Computed values

We ran r2SCAN+rVV10 on Al5 As3 S3 (P2₁) and found that its formation energy is -0.87 eV atom⁻¹. We ran r²SCAN on Lu15 O56 Pb1 Ti16 (Cm) and found that its formation energy is -3.51 eV atom⁻¹. Experiment gives Al2 Be1 O4 (Pnma) a formation enthalpy of -2300.8 kJ/mol, or -3.4066 eV/atom (chrysoberyl, 298.15 K). When Al2 Be1 O4 (Pnma) is calculated with r²SCAN, the formation energy is -3.23 eV atom⁻¹. When Ba7 Br48 Ca16 Hg1 (Cm) is calculated with r2SCAN0, the formation energy is -2.37 eV atom⁻¹. When Ba2Fe2O5 (Cccm) is calculated with r2SCAN+U, the formation energy is -2.34 eV atom⁻¹. We ran HSE06+D3 on BS (R3m) and found that its formation energy is -0.50 eV atom⁻¹. Experimentally, Al2 Cu1 O4 (Fd-3m) has a formation enthalpy of -1823 kJ/mol (298 K). When Al2 Cu1 O4 (I4₁/amd) is calculated with r2SCAN+U+rVV10, the formation energy is -2.62 eV atom⁻¹. We ran r²SCAN on Ba1 Lu2 O4 (Cmcm) and found that its formation energy is -3.53 eV atom⁻¹.